Compound & Case & Method & Remark & E(solute at its most stable site on either fracture surface) − E(solute on a substitutional site in bulk Ru) [eV] \\
\hline
In solute at the (10$\bar{1}$3)[1$\bar{2}$10] symmetrical tilt grain boundary in hcp Ru & solute coverage of one atom per 0.67 nm² & r2SCAN meta-GGA & not checked against measurements; the host has moments that may be an artifact & -2.82 \\